{"compound": "YLaC2I2", "space_group": "Cm", "method": "PBE+D3(BJ)", "shortest La–neighbor distance in the first coordination shell [angstrom]": 2.490, "distance from lanthanum to the furthest atom in its first coordination sphere [angstrom]": 2.821}
{"compound": "LaP5", "space_group": "P21/m", "method": "DFT (PBEsol)", "remark": "doubtful: this method may have relaxed the cell to another structure than the given one", "shortest La–neighbor distance in the first coordination shell [angstrom]": 2.880, "distance from lanthanum to the furthest atom in its first coordination sphere [angstrom]": 3.261}
{"compound": "YLaN2", "space_group": "C2/m", "method": "DFT (PBE)", "shortest La–neighbor distance in the first coordination shell [angstrom]": 2.538, "distance from lanthanum to the furthest atom in its first coordination sphere [angstrom]": 2.680}
{"compound": "Lu2La2N3F3", "space_group": "Pm", "method": "r2SCAN meta-GGA", "shortest La–neighbor distance in the first coordination shell [angstrom]": 2.301, "distance from lanthanum to the furthest atom in its first coordination sphere [angstrom]": 2.744}
{"compound": "AlScLa2O6", "space_group": "C2/m", "method": "r2SCAN meta-GGA", "shortest La–neighbor distance in the first coordination shell [angstrom]": 2.390, "distance from lanthanum to the furthest atom in its first coordination sphere [angstrom]": 2.535}
{"compound": "LaKSiS4", "space_group": "P21/m", "method": "r2SCAN meta-GGA", "shortest La–neighbor distance in the first coordination shell [angstrom]": 2.888, "distance from lanthanum to the furthest atom in its first coordination sphere [angstrom]": 2.989}
{"compound": "LaYAl2O6", "space_group": "Imm2", "system": "+5.4% shear strain between [001] and [100]", "method": "DFT (PBEsol)", "remark": "doubtful", "shortest La–neighbor distance in the first coordination shell [angstrom]": 2.339}
{"compound": "Au4Co4YLaAs4", "space_group": "Pm", "method": "DFT (PBEsol)", "shortest La–neighbor distance in the first coordination shell [angstrom]": 3.007, "distance from lanthanum to the furthest atom in its first coordination sphere [angstrom]": 3.507}